DFT results

tetragonal MgPt2Al [P4/mmm] / MACE-MPA-0 (machine-learned potential) / heat of formation: -0.98 eV per atom
orthorhombic Sb2SiO5 [Cmc21] / LDA (remark: doubtful: it includes the strain energy of another functional's geometry) / heat of formation: -2.19 eV per atom